Calculated properties

Q: What does RPBE//rev-vdW-DF2 give for the reaction HF* → F* + H* on Si-terminated C54-TiSi2(111) (remark: not checked against measurements)?
A: The reaction energy with each species adsorbed separately is -1.07 eV.

Task: estimate the RPBE//rev-vdW-DF2 result for the reaction Ir(EtCp)(CO)2* + H* → Ir(CO)2* + EtCpH* on Ir(111) (EtCpH: 1-ethylcyclopentadiene) (remark: this method puts whole depositions too far uphill).
Answer: reaction energy with each species adsorbed separately -0.16 eV